First-principles data

[PBEsol + non-self-consistent spin-orbit coupling on rescaled r²SCAN geometries] molybdenum phosphide (#187), suspended 0.48 nm diameter [2-1-10]-oriented nanowire, longitudinal transport at 300 K, one 4-atom Mo2P2 unit per period (remark: not checked against measurements): ballistic conductance at E − E_F = -0.2 eV = 1.51 G₀, ballistic conductance at E − E_F = -0.1 eV = 2.55 G₀, ballistic conductance at E − E_F = +0.1 eV = 2.00 G₀, ballistic conductance at E − E_F = +0.2 eV = 2.00 G₀
[harmonic transition-state theory on rev-vdW-DF2] reaction Al(C2H5)(MeCp)* → Al(MeCp)* + C2H5* on Al/Sc-terminated Al3Sc(111) (remark: this method missed its lab check on barriers): lg(k_fwd/s⁻¹) at 200 °C = 5.9, lg(k_fwd/s⁻¹) at 300 °C = 7.0, lg(k_fwd/s⁻¹) at 400 °C = 7.8, log10 of the backward rate constant in site⁻¹ s⁻¹ at 300 °C and unit coverages = 6.0
[HSE06-D3(BJ)//r²SCAN+rVV10] amorphous SiO2 with 4.1 OH per nm², reaction O-H* + O-GaMe2* → (O)2GaMe* + CH4 (later ligand exchange; following O-H* + GaMe3 → O-GaMe2* + CH4; the grafted Ga is bonded to one O and one OH of the surface), 1.45 nm² cell (remark: r2SCAN+rVV10 missed its lab check on barriers; one patch of a glass that a learned potential made): energy barrier = 1.29 eV, reverse activation energy from the adsorbed products = 1.48 eV
[detailed balance with unit sticking on r²SCAN+rVV10//rev-vdW-DF2] PF3* on Si-terminated Mo3Si(110) (remark: the same calculation in rev-vdW-DF2 missed its lab check on binding energies): common logarithm of the desorption rate coefficient k_des in s⁻¹ at 200 °C = -0.4, common logarithm of the desorption rate coefficient k_des in s⁻¹ at 300 °C = 2.5, common logarithm of the desorption rate coefficient k_des in s⁻¹ at 400 °C = 4.5
[DFT (r2SCAN)] non-crystalline Ga-Zn oxide of metal composition Ga:Zn = 1:5, Zn atom (neighbours O at 1.88, 1.90 and 2.01 Å; nearest metal Zn at 2.91 Å; 1.97 Å from the defect) at an O vacancy (charge +1; the missing O was bonded to 1 Ga and 2 Zn; nearest metals Ga at 1.8 Å, Zn at 1.9 Å, Zn at 2.0 Å, Zn at 3.2 Å and Ga at 3.2 Å) (remark: a learned potential made the glass; this form is never the stable one in HSE06): s-like net spin within the atom's PAW radius = 0.011 electrons, p-orbital spin population in the atom's PAW sphere = 0.025 electrons, n_d↑ − n_d↓ in the atom's PAW sphere = 0.013 electrons
[harmonic transition-state theory on r²SCAN+rVV10//rev-vdW-DF2] elementary step C2H5* + O* → C2H4* + OH* on Cu(111) (remark: the same calculation in rev-vdW-DF2 missed its lab check on barriers): log10 of the forward rate constant in s⁻¹ at 200 °C, per site at unit coverages = 5.7, log10 of the forward rate constant in s⁻¹ at 300 °C, per site at unit coverages = 7.0, log10 of the forward rate constant in s⁻¹ at 400 °C, per site at unit coverages = 7.8, log10 of the backward rate constant in site⁻¹ s⁻¹ at 300 °C and unit coverages = 2.4
[r²SCAN+rVV10] bare ruthenium(0001), reaction Ru(tmm)(CO)3 → C7H5O3Ru* + H* (by C-H scission; Ru(tmm)(CO)3 = tricarbonyl(trimethylenemethane)ruthenium) at a full inhibitor layer of HCOOH (bound by HCOOH → CHO2* + ½ H2; 7.6 per nm²), in-plane cell area 1.57 nm² (remark: not checked against measurements; a higher saddle may lie on the way; an unconfirmed saddle; the inhibitors move aside, over an unknown barrier): energy of the transition state with respect to the separated reactants = 2.55 eV, energy barrier with respect to the adsorbed state = 3.16 eV, increase in TS energy caused by the inhibitor, relative to the uninhibited surface, each at its best site = 6.18 eV
[optB88-vdW//rev-vdW-DF2] reaction Mo((CH3)3CN)2(N(CH3)2)2* + H* → Mo((CH3)3CN)2(N(CH3)2)* + HN(CH3)2* on Mo(110) precovered with 4.6 H per nm², slab cell with a surface area of 1.75 nm² (remark: the same calculation in rev-vdW-DF2 missed its lab check on clean surfaces' barriers; the barrier may be too low, as DFT didn't follow the whole path; DFT didn't follow the whole path): barrier height from the separately adsorbed reactants = 1.55 eV
[RPBE//r²SCAN+rVV10] rearranged form of amorphous InGaZnO4 with OH, after replacing 5.2 OH per nm² by Cl, removal of one surface atom as GaCl3(g), 1.16 nm² cell (remark: not checked against measurements; a rebuilt layer, which a real surface needn't reach; an upper bound; one patch of a glass that a learned potential made): E_removal (easiest site found, any ligands from the surface) = 3.12 eV
[PBEsol ΔSCF on r²SCAN geometries] W(110)/a-Al2O3/W(110) MIM structure with 6.2 added oxygen atoms per nm², Al atom (bonded to 3 O at 1.76 to 1.79 Å and 1 W at 2.81 Å; 3.3 Å from the defect's centre; 2.6 Å into the amorphous Al2O3 from the electrode's outer plane) at Cl on O's site (1.8 Å into the amorphous Al2O3 from the electrode's outer plane) in a stack (remark: atoms' shifts narrowly missed their lab check; one small model of the interface; the stack has a lower, rebuilt form; includes a wider rearrangement of the stack; atoms move off their sites; the oxide's binding energies are probably too high): Al 2p binding energy relative to the Fermi level, calibrated to one measured line = 73.65 eV
[DFT (r2SCAN)] sinoite (disilicon dinitride oxide), Bi replacing Si, charge +1, atom: Si with 1 O at 1.62 Å and 3 N at 1.70 to 1.73 Å, 3.1 Å from the defect: net Bader charge on Si in the ground state = 3.13 e, Bader charge difference Δq of Si (defective minus pristine crystal) = 0.00 e
[r²SCAN-D4/SMD//B3LYP-D4 with no outer waters] the aqueous conversion of [Bi(C5H7O2)(H2O)6]²⁺ (square antiprismatic, singlet, ligand bound by 2 carbonyl O) to [Bi(C5H7O2)(H2O)3]²⁺ (square pyramidal, singlet, ligand bound by 2 carbonyl O), balanced by liquid water; ligand, in any protonation state: acetylacetonate (remark: not checked against measurements): ΔG°(25 °C) = 6.8 kJ mol⁻¹
[ωB97M-V//ωB97X-D3(BJ)] homogeneous gas reaction AlCl3 + H → AlCl2 + HCl (abstraction by H): enthalpy change from reactants to products at 298 K = 58.1 kJ mol⁻¹, Δ_rG(100 °C, 1 bar) = 39.9 kJ mol⁻¹, Δ_rG(200 °C, 1 bar) = 35.4 kJ mol⁻¹, Δ_rG(300 °C, 1 bar) = 31.1 kJ mol⁻¹, Δ_rG(400 °C, 1 bar) = 27.0 kJ mol⁻¹
[ωB97M-V//ωB97X-D3(BJ)] dissociation of gas-phase CrOBr⁺ into CrBr⁺ and O (remark: not checked against measurements; unsure, as CCSD(T) disagrees; a ground state's spin is unsure): D(0 K) = 3.55 eV
[ωB97M-V//ωB97X-D3(BJ)] the gas-phase dissociative ionization e⁻ + GaH2(AsH3) → GaH2 + AsH3⁺ + 2 e⁻ (remark: not checked against measurements): thermodynamic threshold energy at 0 K = 10.00 eV
[r²SCAN ΔSCF on r²SCAN+rVV10 geometries] fluorinated monoclinic HfO2(-111) with a surface F density of 18.3 × 10¹⁴ cm⁻², surface Hf atom (bonded to 3 O and 4 F, and to I of the adsorbate; 1.9 Å below the adsorbate-free surface's top heavy atom) beside reacted HfI4 (split into HfI3 (on F) and I (on Hf)), θ = 0.76 nm⁻² (remark: its lab check passed, but had no case like this; the surface is metastable, as it has a lower form; other products may be lower; less sure, as electrons probably drifted into a level that the hole pulls down; less sure for a transition metal in a compound): ΔBE(Hf 4f7/2) vs. the substrate peak = 0.37 eV, screening component of the substrate-referenced hafnium 4f7/2 binding-energy shift = -0.26 eV
[transition-state theory on ωB97M-V//r²SCAN+rVV10] amorphous Ta2O5 film surface with an areal OH density of 4.7/nm², reaction [C5H7O2]* + HfCl4 → Cl* + [C5H7O2]HfCl3* at a full inhibitor layer of acetylacetone (enol) (bound by Hacac + OH* → C5H7O2* + H2O; 3.1 per nm²), less one molecule per cell,, supercell area 1.27 nm², p_gas = 10 Pa (remark: not checked against measurements; a higher saddle may lie on the way; from a constrained structure, not a true saddle; one patch of a glass that a learned potential made; the slab has a lower form; with estimated vibrations): base-10 logarithm of the unimolecular rate constant from the adsorbed state in s⁻¹ at 250 °C = -3.1
[r²SCAN ΔSCF on r²SCAN+rVV10 geometries] Si0.5Ge0.5(100) slab with one Si-bound OH and one Ge-bound H per dimer, alternating between the two sides of the row, surface Ge atom (bonded to H and 2 Ge, and to C of the adsorbate; 1.4 Å below the adsorbate-free surface's top heavy atom) beside reacted acetylacetone (enol) (inserted into a surface Ge-Si bond), θ = 0.82 nm⁻² (remark: one random arrangement of the alloy; a 3p hole stands in for the 3d one; other products may be lower): BE(Ge 3d5/2) relative to E_vac of the surface prior to adsorption (single-line experimental calibration) = 33.65 eV, ΔBE(Ge 3d5/2) vs. the substrate peak = 0.34 eV, initial-state contribution to the substrate-referenced germanium 3d5/2 binding-energy shift = 0.04 eV, screening component of the substrate-referenced germanium 3d5/2 binding-energy shift = 0.30 eV
[HSE06 on r²SCAN geometries] amorphous oxide with a metal composition of In:Ga:Zn = 10:1:1, O atom (bonded to 3 In; to 3 In and 1 Ga without the defect; 1.90 Å from the defect) at an O vacancy (charge +2; the missing O was bonded to 4 In; nearest metals In at 2.1 Å, In at 2.3 Å, In at 2.7 Å, In at 2.9 Å and In at 3.2 Å) (remark: such values missed their lab check; a learned potential made the glass): C_Q (e²qQ/h) of ¹⁷O = -3.39 MHz
[DFT (r2SCAN)] CsCl-type NiAl(110) / Si-terminated fluorite NiSi2(111) junction, written bottom/top, 12:11 surface unit cells matched, mismatch strain up to 1.8%, each crystal twisted by 6° from the previous one (close-packed rows) (remark: an idealized interface): net Bader charge per unit area of the lower NiAl = 2.5 e/nm², net charge per unit area of the upper NiSi2 from Bader analysis = -2.5 e/nm²
[scalar-relativistic r²SCAN] isolated Cd⁰–In⁰ atom pair, sign convention: + for a positive In end, state: lowest found: permanent dipole moment (PDM) at R = 1.4 Å = 0.04 D, permanent dipole moment (PDM) at R = 1.5 Å = -0.07 D, permanent dipole moment (PDM) at R = 1.6 Å = 0.04 D, permanent dipole moment (PDM) at R = 1.8 Å = -0.17 D, permanent dipole moment (PDM) at R = 2 Å = -0.31 D, permanent dipole moment (PDM) at R = 2.2 Å = -0.40 D
[a collision-limit estimate on CCSD(T)//PBE0-D3(BJ)] gas-phase reaction AuMe3(NMe3) → AuMe3 + NMe3 (remark: not checked against measurements): log10 k_∞ (s⁻¹), upper bound, 200 °C = 5.3, log10 k_∞ (s⁻¹), upper bound, 300 °C = 7.6, log10 k_∞ (s⁻¹), upper bound, 400 °C = 9.2
[r²SCAN-D4//ωB97X-D3(BJ)] pre-reaction complex of the gas-phase ligand exchange MoO2I2 + Al(CH3)3 → MoO2(CH3)I + Al(CH3)2I, singlet spin state (remark: not checked against measurements): H − H(separated reactants) at 298 K = -54.4 kJ mol⁻¹
[r²SCAN+rVV10] nitrogen substituting for selenium in a free-standing black-phosphorus-like puckered SnSe monolayer: charge state with the lowest formation energy at midgap E_F = -1 e
[r²SCAN-D4/SMD//B3LYP-D4 with no outer waters and a literature proton hydration energy] dissociation of aqueous [Ru(NH3)2(H2O)4]²⁺ into [Ru(NH3)2(OH)(H2O)3]⁺ and H⁺ (remark: the same calculation in ωB97M-V/SMD missed its lab check; the method's mean absolute error on like measurements is 4.0 log units): −log K_a at 25 °C = 10.8
[transition-state theory on ωB97M-V//r²SCAN+rVV10] amorphous Si3N4 with F and NH surface densities of 4.3 and 4.3 nm⁻², respectively, reaction N-H* + SiMe3(NMe2) → N-SiMe3* + HNMe2 (SiMe3(NMe2) = (dimethylamino)trimethylsilane), supercell area 1.16 nm², p_gas = 10 Pa (remark: r2SCAN+rVV10 missed its lab check on sticking probabilities; its edge-sharing tetrahedra may be unusually reactive; one patch of a glass that a learned potential made; the slab has a lower form): k_B T² d ln k/dT for the reaction from the adsorbed state at 250 °C = 1.18 eV, base-10 logarithm of the unimolecular rate constant from the adsorbed state in s⁻¹ at 250 °C = 0.3, lg(k_rev/s⁻¹), T = 250 °C = -2.9, log10 of the fraction of impinging molecules that react at 250 °C = -10.9
[TASK] Ti_Zn near the a-Al2O3/a-InGaZn4O7 interface, 2.3 Å from interface 1 on the amorphous InGaZn4O7 side (remark: one site in one model; shallow levels aren't counted): most stable charge state over the full E_F range of the a-InGaZn4O7 bandgap = 2 e
[DFT (r2SCAN)] zirconium diboride (#191), AlB2 structure, sheared on the (11-22) plane in the [-1-123] direction, all other stresses zero: true stress in shear at 21% strain = 35.1 GPa, true stress in shear at 24.5% strain = 38.5 GPa, true stress in shear at 28% strain = 40.7 GPa, true stress in shear at 31.5% strain = 41.4 GPa, true stress in shear at 35% strain = 41.4 GPa, true stress in shear at 38.5% strain = 40.7 GPa
[scalar-relativistic r²SCAN] isolated Ge⁰–Y⁰ atom pair, for the lowest-energy unrestricted determinant found: difference between the numbers of majority- and minority-spin electrons at 0.8 Å = 1, difference between the numbers of majority- and minority-spin electrons at 0.9 Å = 1, difference between the numbers of majority- and minority-spin electrons at 1 Å = 1, difference between the numbers of majority- and minority-spin electrons at 1.1 Å = 1, difference between the numbers of majority- and minority-spin electrons at 1.2 Å = 1, difference between the numbers of majority- and minority-spin electrons at 1.3 Å = 1
[hybrid DFT (HSE06)] w-aluminum nitride, C replacing N: d_min(C–N), q = +5 = 1.19 Å, displacement of C from the lattice site in charge state +5 = 1.99 Å, d_min(C–N), q = +4 = 1.27 Å, displacement of C from the lattice site in charge state +4 = 1.73 Å, d_min(C–N), q = +3 = 1.39 Å, displacement of C from the lattice site in charge state +3 = 0.86 Å
[r²SCAN+rVV10] Si(100)-(2×1), with one H on each dimer atom, reaction Si-H* + HfCp2Me2 → Si-Me* + HfH(C5H5)2Me (HfCp2Me2 = bis(cyclopentadienyl)dimethylhafnium), 1.18 nm² cell (remark: this method missed its lab check on barriers): energy barrier with respect to the adsorbed state = 1.10 eV, energy of the transition state with respect to the separated reactants = 0.58 eV
[PBEsol on HSE06 geometries] 4H-silicon carbide (#186), N replacing C next to P replacing C, 4H polytype, charge +1, spin 1/2, on the hexagonal site of C and the hexagonal site of C, about C1 symmetry, nucleus: Si with 4 C at 1.87 to 1.89 Å, 2.76 Å from the atom with the most spin (remark: sensitive to the k-mesh): atomic spin population (Voronoi partitioning) = 0.040 electrons